SiMe3(NHSiMe3) adsorbed on bare W(110), coverage 0.88 per nm², reacted: split into Si2C5H16N (on W) and CH3 (on W), 1 Si-C bond opened by rev-vdW-DF2 (remark: the same calculation in r2SCAN+rVV10 missed its lab check; other products may be lower) => reactive adsorption energy from the gas (negative if exothermic) -2.09 eV
SiH4* dissociation to SiH3* + H* on O/Mo(110) with 10.7 O atoms/nm², lateral cell area: 1.12 nm² by harmonic transition-state theory on rev-vdW-DF2 (remark: this method missed its lab check on clean surfaces' barriers; an adsorbed state may be short-lived; it may split as it lands; the layer has a lower arrangement that the search missed) => log10 of the forward rate constant in s⁻¹ (200 °C) 7.5, log10 of the forward rate constant in s⁻¹ (300 °C) 8.3, log10 of the forward rate constant in s⁻¹ (400 °C) 8.9
gas-phase reaction ReCp(C2H4)(CO)2 → ReCp(C2H4)(CO) + CO by ωB97M-V//PBE0-D3(BJ) (remark: not checked against measurements) => bond dissociation enthalpy at 298 K 233.7 kJ/mol, Gibbs energy of reaction at 298 K and 1 bar 186 kJ/mol, Gibbs energy of reaction at 500 K and 1 bar 153 kJ/mol, Gibbs energy of reaction at 700 K and 1 bar 121 kJ/mol
Ni(Me-amd)2 adsorbed on Ni/Si-terminated NiSi(111), Me-amd: N,N'-dimethylacetamidinate by RPBE//rev-vdW-DF2 (remark: the same calculation in rev-vdW-DF2 missed its lab check) => adsorption energy (negative if bound) -2.36 eV, formation energy (against Ni(s), CH4(g), NH3(g) and H2(g)) 9.74 eV
gaseous SnH3Me⁻, doublet, anion of: trihydrido(methyl)tin by ωB97X-D3(BJ) (remark: the ion is at best metastable) => shortest Sn-H distance (center to ligand) 1.761 Å, longest Sn-H distance (center to ligand) 1.897 Å, Sn-C distance 2.199 Å, smallest C-Sn-H angle 93 degrees, largest C-Sn-H angle 101 degrees, smallest H-Sn-H angle 96 degrees
amorphous In-Ga-Zn-O (In:Ga:Zn = 3:1:1), In atom (with a share of the trapped electrons; neighbours O at 2.04, 2.06, 2.17 and 2.36 Å; nearest metal Ga at 2.66 Å; 1.77 Å from the defect) at an O vacancy (charge 0; the missing O was bonded to 3 In and 1 Ga; nearest metals Ga at 1.6 Å, In at 1.8 Å, In at 2.4 Å, In at 2.7 Å and In at 3.4 Å) by HSE06 on r2SCAN geometries (remark: such values missed their lab check, which had only other elements; a learned potential made the glass) => quadrupole coupling C_Q of ¹¹⁵In -233 MHz, field-gradient asymmetry η 0.63
SiO2 (amorphous, dried, strained and exposed Si, free OH: 1.4/nm²), N atom (bonded to 3 C, and to Si of the surface) of intact adsorbed NMe3, at a coverage of 0.69/nm² by HSE06 ΔSCF on r2SCAN+rVV10 geometries (remark: its lab check passed, but had no case like this; one small patch, and a learned potential made the glass; the surface is metastable, as it has a lower form) => core-level N 1s binding energy (from the vacuum level of the adsorbate-free surface, calibrated to one measured line) 407.41 eV
gaseous TiCl2(NMe2)⁻, triplet, anion of: dichloro(dimethylamido)titanium by ωB97X-D3(BJ) => zero-point energy 2.247 eV
polar orthorhombic (Pca21) Hf0.5Zr0.5O2 with Al on 12.5% of the cation sites, Si on 6.25% of the cation sites and compensating vacancies on 3.12% of the O sites, stress-free, one quasi-random Hf13Zr13Al4Si2O62 cell, single domain, axis 1 the long one and 3 along the polarization as counted from fluorite by PBEsol (remark: not checked against measurements) => elastic constant C11 199 GPa, elastic constant C22 324 GPa, elastic constant C33 325 GPa, elastic constant C23 111 GPa, elastic constant C13 57 GPa, elastic constant C12 90 GPa
second intermediate in the aqueous cleavage of the Si-Ge bond of Si(GeH3)F2-GeH3 (a cluster model of SiGe) by water, 3 further explicit waters, in pure water, associative path; at this point: with the bond broken and a new group on the center by B3LYP-D4/C-PCM => Si-Ge distance (bond to the leaving group) 4.384 Å, Si-O distance (new bond) 1.617 Å, angle between the new bond and the bond to the leaving group 34 degrees
a Si dangling bond (backed by two Ge and one Si) near the interface of HfO2/SiO2 on Si0.75Ge0.25(001) strained to Si, 0.6 Å into the Si0.75Ge0.25 from interface 4, the lower (001) face of Si0.75Ge0.25 against SiO2, total charge 0, reaction: Si-F + H2O → Si-OH + HF by r2SCAN + transition-state theory with a kT/h prefactor (remark: one path at one site in one model; not checked against measurements) => log10 of the zero-point-corrected forward rate per second (at 125 °C) -6.3, log10 of the zero-point-corrected forward rate per second (at 400 °C) 1.8, log10 of the zero-point-corrected reverse rate per second (at 125 °C) -3.1, log10 of the zero-point-corrected reverse rate per second (at 400 °C) 3.7
reaction [In(H2O)6]³⁺ + NO3⁻ ⇌ [In(NO3)(H2O)5]²⁺ + H2O in aqueous solution, ligand, in any protonation state: nitrate by ωB97M-V/SMD//B3LYP-D4 with 12 explicit outer waters plus a DLPNO-CCSD(T) correction found without them (remark: the same calculation in ωB97M-V/SMD missed its lab check; the method's mean absolute error on like measurements is 2.3 log units) => log10 of the binding constant at 25 °C 0.4
t-HfO2:La (P42/nmc) with 12.5% La on the cation sublattice and 3.12% charge-compensating V_O on the O sublattice, epitaxially strained to the (111) plane of the polar phase at +2% biaxial strain, in its own lowest-energy orientation, single Hf28La4O62 SQS by PBEsol (remark: not checked against measurements; the tetragonal cell is distorted, and is tetragonal only on average) => shortest edge of the pseudocubic cell 5.162 Å, middle edge of the pseudocubic cell 5.163 Å, longest edge of the pseudocubic cell 5.217 Å
diamond cubic silicon in Fd-3m, tin–carbon complex (Sn_Si–C_Si), q = 0, C3v by PBEsol at r2SCAN's lattice => mean distance from C to 3 Si neighbours (for the defect's C, 64-site cell, one k-point) 1.980 Å
clean amorphous InGaZnO4 surface, surface O atom (bonded to 3 Zn, and to Si of the adsorbate; 1.6 Å below the adsorbate-free surface's top heavy atom) beside intact adsorbed SiCl4, at a coverage of 0.86/nm² by r2SCAN ΔSCF on r2SCAN+rVV10 geometries (remark: its lab check passed, but had no case like this; one small patch, and a learned potential made the glass; at best metastable, as a reacted form is lower) => core-level O 1s binding energy (from the vacuum level of the adsorbate-free surface, calibrated to one measured line) 537.37 eV, core-level O 1s binding-energy shift (relative to the substrate's own line) 1.33 eV, initial-state part of the O 1s shift (relative to the substrate's own line) 1.05 eV, final-state (screening) part of the O 1s shift (relative to the substrate's own line) 0.28 eV
SnH2(SiH3)⁻(g) → SnH(SiH3)(g) + H⁻(g) by ωB97M-V//ωB97X-D3(BJ) (remark: not checked against measurements) => dissociation energy at 0 K 3.53 eV
wurtzite AlN co-doped with Mg (16.7% of cation sites) and Zr (16.7% of cation sites), (0001) thin film under -3% biaxial strain, one quasirandom Al32Mg8Zr8N48 supercell by r2SCAN+rVV10 => mean Bader charge of Al 2.50 e, mean Bader charge of Mg 1.69 e, mean Bader charge of Zr 2.27 e, mean Bader charge of N -2.32 e
EtSH adsorbed on amorphous HfO2 with 6.7 OH per nm², undissociated, 0.84 molecules/nm² by RPA+rSE@PBEsol//r2SCAN+rVV10 (remark: not checked against measurements; one small patch, and a learned potential made the glass) => adsorption energy (negative if bound) -0.98 eV
gas-phase reaction Nb(N(CH3)2)5 → Nb(CH3NCH2)(N(CH3)2)3 + HN(CH3)2 by r2SCAN-D4//PBE0-D3(BJ) (remark: the same calculation in ωB97M-V missed its lab check on main-group barriers) => activation enthalpy at 298 K (one step) 120.5 kJ/mol
amorphous Ga-Zn mixed oxide with a molar Ga-to-Zn ratio of 5:1, Ga atom (bonded to 4 O; 3.59 Å from the defect) at an O vacancy holding one H (charge +1; as H on metal; the missing O was bonded to 3 Ga; nearest metals Ga at 2.0 Å, Ga at 2.4 Å, Ga at 2.5 Å, Ga at 3.1 Å and Zn at 3.5 Å) by HSE06 on r2SCAN geometries (remark: such values missed their lab check; a learned potential made the glass) => quadrupole coupling C_Q of ⁷¹Ga -17.8 MHz
dissociative attachment process e + BH(NH2) → H⁻ + B(NH2) in the gas phase by CCSD(T)//ωB97X-D3(BJ) (remark: not checked against measurements) => thermochemical threshold energy at 0 K 2.16 eV
SiO2 on Si(001), Si dangling bond (backed by three Si, a model of the Pb1 centre) near the interface, 0.6 Å into the Si from interface 2, total charge 0, reaction: Si-H + H2O → Si-OH + H2 by r2SCAN+rVV10 (remark: one path at one site in one model; the products have a lower arrangement; not checked against measurements) => reverse barrier 1.53 eV, reaction energy (final less initial state) -0.03 eV
magnesium and silicon co-doped AlN, rocksalt phase, at 25% and 25% of the cation sites, respectively, zero external stress, random alloy modelled by one Al24Mg12Si12N48 SQS by r2SCAN+rVV10 (remark: this method missed its lab check) => energy relative to the wurtzite phase 336.2 meV per formula unit
Ge(100)-(2×1), with one OH and one H on each dimer, and every OH on the same side of the row, band of the bend of OH bonded to Ge (4 modes per cell), 1.3 nm² cell by rev-vdW-DF2 (remark: not checked against measurements) => infrared intensity (per cell, field normal to the surface) 120 km/mol
alpha-Al2O3 in R-3c, interstitial K by HSE06 (remark: a lower state may be missing; the carriers may be the host's own; the host's gap may be too narrow; this method missed its lab check) => transition level above valence band (+1/0) 7.35 eV, transition level below conduction band (+1/0) 0.76 eV
gaseous Ge(OH)(OiPr), name: hydroxo(isopropoxo)germanium by ωB97X-D3(BJ) => shortest Ge-O distance (center to ligand) 1.778 Å, longest Ge-O distance (center to ligand) 1.790 Å, O-Ge-O angle 95 degrees
β-LuAlB4, relaxed using the r2SCAN functional, c the shortest axis and b the longest by HSE06 => ballistic conductance per area (across the (001) plane) 0.485 ×10¹⁵ S/m², ballistic conductance per area (across the (100) plane) 0.263 ×10¹⁵ S/m², ballistic conductance per area (across the (010) plane) 0.218 ×10¹⁵ S/m², ballistic conductance per area (across the (110) plane) 0.262 ×10¹⁵ S/m², ballistic conductance per area (across the (101) plane) 0.453 ×10¹⁵ S/m², ballistic conductance per area (across the (011) plane) 0.462 ×10¹⁵ S/m²
NH2/NH-terminated amorphous Si3N4 (4.3 NH2/nm², 4.3 NH/nm²), reaction [C5H7O2]* + Ru(PhEt)(Et-chd) → [C5H7O2]Ru(PhEt)* + Et-chd (Ru(PhEt)(Et-chd) = (1-ethyl-1,4-cyclohexadiene)(ethylbenzene)ruthenium) at a full inhibitor layer of acetylacetone (enol) (bound by Hacac + NH2* → C5H7O2* + NH3; 3.4 per nm²), 10 Pa gas pressure, 1.16 nm² cell by transition-state theory on rev-vdW-DF2//r2SCAN+rVV10 (remark: not checked against measurements; crowded by its periodic images; from a constrained structure, not a true saddle; its edge-sharing tetrahedra may be unusually reactive; one patch of a glass that a learned potential made; the products lie above the transition state; the slab has a lower form; with estimated vibrations) => log10 of the net rate per site in s⁻¹, ignoring competing reactions (150 °C) -25.8, log10 of the net rate per site in s⁻¹, ignoring competing reactions (250 °C) -20.8, log10 of the net rate per site in s⁻¹, ignoring competing reactions (350 °C) -17.5
gaseous Zr(vinyl)(OMe)3⁻, doublet, anion of: trimethoxo(vinyl)zirconium by ωB97X-D3(BJ) (remark: the ion is at best metastable) => Hirshfeld spin population on each methoxo ligand 0.04
the aqueous cleavage of the Ge-O bond of Ge(OH)3-OGe(OH)3 (a cluster model of GeO2) by HBr, 3 further explicit waters, etchant at 1 mol/L, its parts already together, associative path by r2SCAN-D4/SMD//B3LYP-D4 (remark: this method missed its lab check; the change with temperature is unreliable) => log10 of the Eyring rate per bond in s⁻¹ (80 °C, 1 mol/L of preassociated etchant) 5.9
the aqueous cleavage of the Si-O bond of SiH3-OH by HF2⁻, 3 further explicit waters, etchant at 1 mol/L, associative path by ωB97M-V/SMD//B3LYP-D4 (remark: this method missed its lab check; no saddle was found, so a constrained structure stands in for it) => Gibbs energy of the third transition state relative to the separated reactants (Si-O breaks, 25 °C) 26.5 kJ/mol
3C-silicon carbide in F-43m, ruthenium at the carbon position, charge q = 0, n_def = 1×10²⁰ cm⁻³ by HSE06 (partly with r2SCAN force constants) + T-matrix and Boltzmann transport (remark: the same calculation in r2SCAN missed its lab check; may not be converged in the phonon mesh; from a small supercell, whose images affect the defect strongly) => reduction of the lattice thermal conductivity at 300 K 63 %, added thermal resistivity at 300 K 3.1 m K/kW